Computed values

HSE06 run on zinc-blende gallium arsenide [F-43m], W substitutional on Ga (W_{Ga}), charge 0, spin 1/2, about D2d symmetry, nucleus: W with 4 As at 2.45 Å, part of the defect and with the most spin (remark: the ground state is unsure) finished: spin density integrated over the atom's Voronoi cell = 0.826 electrons, l = 0 projected spin population in the atom's PAW sphere = 0.060 electrons, integrated d spin density inside the atomic PAW sphere = 0.655 electrons
HSE06 run on beta-silicon carbide, Co substitutional on Si (Co_{Si}), 3C polytype, charge 0, spin 1/2, about Cs symmetry, nucleus: Si with 4 C at 1.86 to 1.89 Å, 3.13 Å from the atom with the most spin finished: spin density integrated over the atom's Voronoi cell = 0.014 electrons, l = 0 projected spin population in the atom's PAW sphere = 0.003 electrons, Np↑ − Np↓ in the atom's PAW sphere = 0.006 electrons, integrated d spin density inside the atomic PAW sphere = 0.001 electrons
DD-PBE0 on HSE06 geometries run on monoclinic zirconia [P21/c], Cl substitutional on O complexed with an Y substitutional on Zr (Cl_{O}–Y_{Zr}), charge -1, spin 1/2, on the O site with 3 Zr at a mean 2.09 Å, about C1 symmetry, nucleus: Cl with 2 Zr at 2.44 to 2.46 Å, 3 O at 2.62 to 2.75 Å and 1 Y at 2.67 Å, part of the defect, 2.46 Å from the atom with the most spin finished: spin density integrated over the atom's Voronoi cell = 0.014 electrons
PBEsol on HSE06 geometries run on 2H-aluminum nitride, C substitutional on N complexed with a Ge substitutional on Al (C_{N}–Ge_{Al}), charge -1, spin 1/2, about Cs symmetry, nucleus: C with 1 Ge at 1.91 Å and 3 Al at 1.93 to 1.95 Å, part of the defect, 1.91 Å from the atom with the most spin (remark: this charge is never the stable one) finished: spin density integrated over the atom's Voronoi cell = 0.007 electrons
DD-PBE0 on HSE06 geometries run on monoclinic hafnium oxide, Al substitutional on Hf complexed with Li in an interstitial position (Al_{Hf}–Li_{i}), charge +1, spin 1/2, about C1 symmetry, nucleus: Hf with 7 O at 2.05 to 2.23 Å, 2.2 Å from the atom with the most spin finished: spin density integrated over the atom's Voronoi cell = -0.015 electrons
PBEsol on HSE06 geometries run on zinc-blende Si0.5Ge0.5, Cr substitutional on Si (Cr_{Si}), an ordered alloy, charge 0, spin 1, about Td symmetry, nucleus: Si with 4 Ge at 2.39 to 2.40 Å, 3.92 Å from the atom with the most spin, mean of 12 alike (remark: may be spin-contaminated) finished: spin density integrated over the atom's Voronoi cell = -0.008 electrons
r2SCAN on HSE06 geometries run on diamond cubic Si [Fd-3m], Zn on Si's site next to interstitial Ni, charge 0, spin 1, about C3v symmetry, nucleus: Si with 4 Si at 2.36 Å, 5.99 Å from the atom with the most spin, mean of 6 alike (remark: the ground state is unsure) finished: spin density integrated over the atom's Voronoi cell = 0.024 electrons
PBEsol on HSE06 geometries run on A-type lanthanum oxide, Bi substitutional on La (Bi_{La}), charge +1, spin 1/2, about C3v symmetry, nucleus: La with 7 O at 2.35 to 2.74 Å, 3.58 Å from the atom with the most spin, mean of 3 alike (remark: this charge is never the stable one) finished: spin density integrated over the atom's Voronoi cell = -0.002 electrons
HSE06 run on ordered Hf0.5Zr0.5O2 [Pc], F substitutional on O complexed with an Y substitutional on Zr (F_{O}–Y_{Zr}), polar orthorhombic phase, Hf and Zr in alternate (001) planes, charge +1, spin 1/2, on the O site with 1 Hf and 2 Zr at a mean 2.11 Å, about C1 symmetry, nucleus: F with 1 Hf at 2.17 Å, 1 Y at 2.20 Å, 1 Zr at 2.27 Å and 1 O at 2.41 Å, part of the defect, 3.18 Å from the atom with the most spin (remark: a lower, rearranged state exists) finished: spin density integrated over the atom's Voronoi cell = -0.001 electrons
HSE06 run on hafnium silicate [I41/amd], N substitutional on O complexed with an Y substitutional on Hf (N_{O}–Y_{Hf}), charge 0, spin 1, about Cs symmetry, nucleus: Si with 3 O at 1.58 to 1.60 Å and 1 N at 1.77 Å, 1.77 Å from the atom with the most spin finished: spin density integrated over the atom's Voronoi cell = 0.001 electrons, l = 0 projected spin population in the atom's PAW sphere = -0.006 electrons, Np↑ − Np↓ in the atom's PAW sphere = -0.015 electrons, integrated d spin density inside the atomic PAW sphere = 0.004 electrons
PBEsol on HSE06 geometries run on rutile titanium dioxide, Cr substitutional on Ti (Cr_{Ti}), charge +1, spin 1/2, about C1 symmetry, nucleus: Ti with 6 O at 1.92 to 2.00 Å, 2.96 Å from the atom with the most spin finished: spin density integrated over the atom's Voronoi cell = 0.008 electrons
PBEsol on HSE06 geometries run on β-silicon nitride, C substitutional on Si complexed with a Hf substitutional on Si (C_{Si}–Hf_{Si}), charge -1, spin 1/2, about Cs symmetry, nucleus: Si with 4 N at 1.69 to 1.73 Å, 2.68 Å from the atom with the most spin finished: spin density integrated over the atom's Voronoi cell = 0.027 electrons